Simulation summary

Within transition-state theory on optB88-vdW//r2SCAN+rVV10, the reaction OH* + imidazole → N2C3H3* + H2O on SiOCH, modeled as methylated amorphous SiO2 with 2.8 Si-CH3 and 1.4 OH per nm² (1.45 nm² cell, gas at 10 Pa) (remark: r2SCAN+rVV10 missed its lab check on sticking probabilities; one patch of a glass that a learned potential made; the slab may have a lower form) is found to have a Arrhenius activation energy of the reaction from the adsorbed state (250 °C) of 2.36 eV, a log10 of the rate constant of the reaction from the adsorbed state in s⁻¹ (250 °C) of -9.8, a log10 of the reverse rate constant in s⁻¹ (250 °C) of -1.7 and a log10 of the reaction probability per collision (250 °C) of -16.7.

Within transition-state theory on r2SCAN+rVV10, the reaction AlMe2(OiPr) → AlC4H10O* + CH3* (AlMe2(OiPr) = isopropoxodimethylaluminium) at a full inhibitor layer of butanethiol (bound by BuSH → C4H9* + S* + ½ H2; 2.7 per nm²) on clean W(110) surface (1.48 nm² cell, gas at 10 Pa) (remark: not checked against measurements; from a constrained structure, not a true saddle; the inhibitors move aside, over an unknown barrier; the top may be a constrained point on the way into the layer; with estimated vibrations) is found to have a Arrhenius activation energy of the reaction from the adsorbed state (250 °C) of 0.68 eV, a log10 of the prefactor of the reaction from the adsorbed state in s⁻¹ (250 °C) of 13.5, a log10 of the rate constant of the reaction from the adsorbed state in s⁻¹ (250 °C) of 6.9, a log10 of the reverse rate constant in s⁻¹ (250 °C) of -1.2 and a log10 of the forward rate per site in s⁻¹, ignoring the reverse reaction (250 °C) of -1.4.